[MS-PBEl] WTi in Pmm2 (remark: doubtful: it includes the strain energy of another functional's geometry): E_f = 0.05 eV atom⁻¹
[DFT (PBEsol)] Ti2MoSi2 in C2/m: E_f = -0.41 eV atom⁻¹
[AM05] NiCoLa2Se6 in R-3: E_f = -1.04 eV atom⁻¹
[hybrid DFT (HSE06)] CuV5 in Cmmm (remark: doubtful: it includes the strain energy of another functional's geometry): E_f = 0.07 eV atom⁻¹
[PET-MAD-S 1.6 (machine-learned potential)] RhNaSe2 in R-3m: E_f = -0.84 eV atom⁻¹
[DFT (PBEsol)] L12 Pt3Cu in Pm-3m: E_f = -0.10 eV atom⁻¹
[DFT (PBEsol)] ZnNiGe in P4/nmm: E_f = -0.22 eV atom⁻¹
[HSE06+D3(BJ)] Sn2ZrS3Se3 in P3m1 (remark: doubtful: it includes the strain energy of another functional's geometry): E_f = -0.93 eV atom⁻¹
[DFT (r2SCAN)] CuNiZr4 in I422: E_f = -0.21 eV atom⁻¹
[r2SCAN+D3(BJ)] Ba2OsO6 in P-3m1: E_f = -2.16 eV atom⁻¹
[vdW-DF3-opt1] ordered Ti0.5Hf0.5Si in Pmc21 (remark: doubtful: it includes the strain energy of another functional's geometry): E_f = -0.78 eV atom⁻¹
[LAK] In2BN2P in Imm2 (remark: doubtful: it includes the strain energy of another functional's geometry): E_f = -0.23 eV atom⁻¹
[DFT-LDA] CdSiPBi in I212121: E_f = 0.10 eV atom⁻¹
[SevenNet-0 (machine-learned potential)] ordered SnSe0.25Te0.75 in R-3m: E_f = -0.35 eV atom⁻¹
[WC] TiIrRhAl6 in P4mm (remark: doubtful: it includes the strain energy of another functional's geometry): E_f = -0.46 eV atom⁻¹
[DFT (r2SCAN)] Ga2ZnPt2 in P-3m1: E_f = -0.63 eV atom⁻¹
[hybrid DFT (HSE06)] MgLiKSe2 in I-4m2: E_f = -1.41 eV atom⁻¹
[hybrid DFT (HSE06)] Ca6SeTe5 in C2/m: E_f = -1.89 eV atom⁻¹
[AM05] SrNiPtZn2 in Cmcm: E_f = -0.36 eV atom⁻¹
[r2SCAN+D3(BJ)-ATM] spinel calcium indium sulfide (remark: doubtful: it includes the strain energy of another functional's geometry): E_f = -1.26 eV atom⁻¹
[optB88-vdW] Ga3AgAs2S2 in P-4m2: E_f = -0.47 eV atom⁻¹
[MS1] CuKH2 in C2/m: E_f = -0.17 eV atom⁻¹
[optB88-vdW] RuCuAl2 in Fm-3m: E_f = -0.43 eV atom⁻¹
[rev-vdW-DF2] PbLi2Cl4 in C2/m: E_f = -1.68 eV atom⁻¹